Calculated properties

Crystal  Symmetry  Functional  Result
La3Fe2O10  No. 12  r²SCAN  minimum iron–oxygen bond distance d_min 1.81 Å; minimum lanthanum–oxygen bond distance d_min 2.38 Å
CaCeGeO5  No. 15  r²SCAN  minimum germanium–oxygen bond distance d_min 1.76 Å; minimum cerium–oxygen bond distance d_min 2.14 Å; minimum calcium–oxygen bond distance d_min 2.29 Å